First-principles data

According to LAK ΔSCF on r2SCAN geometries, an amorphous oxide with a metal composition of In:Ga:Zn = 2:1:3 (free of defects) (remark: such values missed their lab check; a learned potential made the glass) has a Δ⟨BE(O 1s) − BE(Ga 2p)⟩ vs. crystalline β-Ga2O3, average over 7 quenched samples of -0.36 eV, a change in the mean binding-energy difference O 1s minus Ga 2p relative to crystalline β-Ga2O3, lowest of 7 quenched samples of -0.55 eV, a Δ⟨BE(O 1s) − BE(Ga 2p)⟩ vs crystalline β-Ga2O3, max over 7 quenched samples of -0.20 eV, a sample-to-sample variation (1σ) of the shift in the average O 1s minus Ga 2p binding-energy separation for 7 quenched samples of 0.14 eV, a Δ⟨BE(O 1s) − BE(In 3d)⟩ vs crystalline In2O3, mean of 7 quenched samples of 0.04 eV and a minimum over 7 quenched samples of the change in the average O 1s minus In 3d binding-energy separation relative to crystalline In2O3 of -0.08 eV.
According to ωB97M-V//ωB97X-D3(BJ), the gas-phase reaction HfCl4 + SiH3OH → Hf(OSiH3)Cl3 + HCl (second reactant: a molecular model of a lone silanol, in its smallest model; surface modeled: silica) (remark: not checked against measurements) has a Gibbs free energy of the products relative to the reactants at 100 °C and 1 bar of -14.4 kJ/mol, a Gibbs free energy of the products relative to the reactants at 200 °C and 1 bar of -13.1 kJ/mol, a Gibbs free energy of the products relative to the reactants at 300 °C and 1 bar of -11.8 kJ/mol and a Gibbs free energy of the products relative to the reactants at 400 °C and 1 bar of -10.5 kJ/mol.
At the r²SCAN level, the F_O defect in amorphous InGaZnO4 with a low mass density of 4.75 g cm⁻³ (at charge +1, the F a closed-shell fluoride ion bonded to Zn at 2.05 Å, Zn at 2.07 Å, In at 2.13 Å) (remark: a learned potential made the glass) shows a highest harmonic LVM wavenumber of the defect in a rigid host of 419 cm-1 and an atoms-in-molecules (AIM) charge on that fluorine atom of -0.79 e.
At the r2SCAN-D4/SMD//B3LYP-D4 level, HF2⁻-mediated In–N bond scission in the InN model cluster InCl2(H2O)-NHIn(OH)2(H2O) in water (explicit solvation by 3 extra H2O, etchant conc. 1 M, alternate mechanism to the lowest found, via initial addition of the new ligand to the metal) (remark: this method missed its lab check; the metal has fewer neighbors than in many solids, so may react far more easily than its film; the metal may hold too few waters; ωB97M-V's barriers on metals are below measured ones; forms with a further bridge, which can be much lower, were left out) shows an activation free energy at 25 °C (largest rise from the reactants or any earlier minimum) of 67.3 kJ/mol.
According to PBEsol, diffusion of the pair of substitutional Cl and a vacancy on Si sites along the (110) twin boundary in MnP-type NiSi (remark: not checked against measurements; a path might leave an antisite behind) has a migration activation energy E_a,m parallel to [001] of 2.13 eV, a migration activation energy E_a,m parallel to [1-10] of 2.13 eV, an excess migration barrier over bulk for the easiest direction of 0.66 eV and a migration barrier in the easiest direction minus the bulk's, plus the segregation energy of -0.61 eV.
According to harmonic transition-state theory on rev-vdW-DF2, the HCOOH* → HCOO* + H* step on the (10-15) facet of Ru precovered with 0.6 p-cymene per nm² (1.69 nm² cell, cymene: p-cymene) (remark: this method missed its lab check on clean surfaces' barriers; an adsorbed state may be short-lived; the search may have missed a lower arrangement of the layer) has a base-10 logarithm of the forward reaction rate constant in s⁻¹ at 200 °C of 9.4, a base-10 logarithm of the forward reaction rate constant in s⁻¹ at 300 °C of 10.0 and a base-10 logarithm of the forward reaction rate constant in s⁻¹ at 400 °C of 10.5.
At the harmonic transition-state theory on rev-vdW-DF2 level, the surface step SiH4* + Cl* → SiH3* + HCl* on Si-terminated tetragonal MoSi2(112) with 4.8 Cl per nm² already adsorbed (cell cross-section 1.24 nm^2) (remark: this method missed its lab check on clean surfaces' barriers; the surface itself rearranges; the layer rearranges into a higher form than its reference, and a lower one may exist) shows a log10 k_fwd (s⁻¹ per site, unit coverages) at 200 °C of -1.9, a log10 k_fwd (s⁻¹ per site, unit coverages) at 300 °C of 0.5, a log10 k_fwd (s⁻¹ per site, unit coverages) at 400 °C of 2.2 and a log10 of the site-normalized backward rate constant in s⁻¹ at unit coverages, 300 °C of 5.4.
According to r2SCAN with HSE06 band edges, interstitial Cr in luzonite Ga3AlAs4 (space group P-43m) (an ordered alloy, in the growth that favours it most, with chemical potentials relative to the elements of -0.07 eV for Cr) (remark: a lower state may be missing; an unsure finite-size correction; not checked against measurements) has an E_form at the VBM (q = +3) of 1.61 eV.
According to r²SCAN, an In atom (bonded to 5 O; 3.51 Å from the defect) at interstitial H (charge -1; as H on metal; nearest metals Ga at 1.5 Å, In at 2.5 Å, Ga at 2.6 Å, Ga at 3.1 Å and In at 3.4 Å) in amorphous In-Ga oxide (In:Ga = 2:1) (remark: such values missed their lab check, which had only other elements; a learned potential made the glass; usually not the lowest form at this charge; includes a lasting rearrangement of the glass) has a ¹¹⁵In quadrupole coupling C_Q (eQV_zz/h) of 295 MHz and an EFG asymmetry parameter η of 0.67.
At the harmonic transition-state theory on r2SCAN+rVV10//rev-vdW-DF2 level, the reaction CH3C(C)NCCHN* → CH3C(C)NC* + HCN* on Al/Co-terminated CoAl(110) precovered with 2.2 I per nm² (0.91 nm² cell) (remark: the same calculation in rev-vdW-DF2 missed its lab check on clean surfaces' barriers; the energy of spin polarization is rev-vdW-DF2's; the barrier may be too high, as the path starts above the reactants' lowest state; the program warned about an electronic state; the slab's lower magnetic state isn't used) shows a log10 of the site-normalized backward rate constant in s⁻¹ at unit coverages, 300 °C of -7.0.
According to harmonic transition-state theory on optB88-vdW//rev-vdW-DF2, the reaction SiHI3* → SiHI2* + I* on Ni-terminated δ-Ni2Si(100) (axes b < a < c) precovered with 2.9 PF3 per nm² (1.05 nm² cell) (remark: the same calculation in rev-vdW-DF2 missed its lab check on clean surfaces' barriers; the layer rearranges into a higher form than its reference, and a lower one may exist) has a log10 of the site-normalized backward rate constant in s⁻¹ at unit coverages, 300 °C of 1.9 and a log10 of the unblocked reaction probability per gas-surface encounter at 300 °C (no blocking by the layer) of 0.0.
At the HSE06 ΔSCF on r2SCAN+rVV10 geometries level, a surface Al atom (bonded to 3 N and F; 1.8 Å below the adsorbate-free surface's top heavy atom) beside intact adsorbed CO on AlN(0001) surface with three F atoms per four surface Al atoms (areal coverage of 1.00 per square nanometer) (remark: its lab check passed, but had no case like this; the slab has an unscreened polarization field; the slab's own field lowers the top's lines by roughly 0.55 eV against the substrate's; a bond of the surface opens) shows a ΔBE(Al 2p3/2) vs. the substrate peak of 1.08 eV.